Computed values

Task: estimate the PBEsol result for FeSi (Pm-3m) (+3% biaxial strain in the (001) plane, other dimensions held) (remark: doubtful).
Answer: mean density of states in a window of roughly ±0.2 eV centred on E_F 0.380 states/eV per atom and avg. Fermi velocity v_F 1.749 10⁵ m/s

Task: estimate the PBEsol result for HfZrPtTe6 (P3m1).
Answer: mean density of states in a window of roughly ±0.2 eV centred on E_F 0.302 states/eV per atom

Q: What does r2SCAN give for AgCoPd2As2 (P-4m2)?
A: The mean density of states in a window of roughly ±0.2 eV centred on E_F is 0.434 states/eV per atom, the spin polarisation in the vicinity of the Fermi level is 22.70 % and the maximum site-projected spin moment is 1.667 μB.

Q: What does r²SCAN+D3(BJ) give for PdAu2Zn2 (R-3m) (biaxially strained by -1% in the (0001) plane)?
A: The mean density of states in a window of roughly ±0.2 eV centred on E_F is 0.201 states/eV per atom, the strain energy is 2.660 meV atom⁻¹ and the mean in-plane stress σ_∥ (positive = tensile) is -2.715 GPa.

Q: What does PBEsol give for Co3CuAl2 (P4mm) (-1.5% biaxial strain in the (001) plane)?
A: The mean density of states in a window of roughly ±0.2 eV centred on E_F is 0.700 states/eV per atom, the spin polarisation in the vicinity of the Fermi level is -31.94 %, the maximum site-projected spin moment is 1.374 μB, the strain energy is 2.505 meV atom⁻¹ and the mean in-plane stress σ_∥ (positive = tensile) is -2.332 GPa.

Task: estimate the HSE06 result for V2BC (Amm2).
Answer: mean density of states in a window of roughly ±0.2 eV centred on E_F 0.359 states/eV per atom and avg. Fermi velocity v_F 5.486 10⁵ m/s

Q: What does HISS+SOC give for Mo3RhPt2 (P4/mmm) (at the lattice parameters of Ta3RhPt2)?
A: The mean density of states in a window of roughly ±0.2 eV centred on E_F is 0.584 states/eV per atom.

Task: estimate the WC result for ZrAu (P4/nmm).
Answer: mean density of states in a window of roughly ±0.2 eV centred on E_F 0.552 states/eV per atom and avg. Fermi velocity v_F 4.907 10⁵ m/s